Simulation summary

formula & system & theory & remark & thermodynamically stable charge state for E_F at the GaN valence band maximum [e] & stable charge q at the GaN conduction-band edge Fermi level position [e] \\
\hline
N vacancy with added H near the Al2O3/GaN(0001) interface & 6.2 Å from the Al2O3/N-face GaN(000-1) interface (interface 2), on the GaN side & HSE06 hybrid DFT & one site in one model; shallow levels aren't counted; the passivant doesn't stay bonded at the defect & 2 & 0.00 \\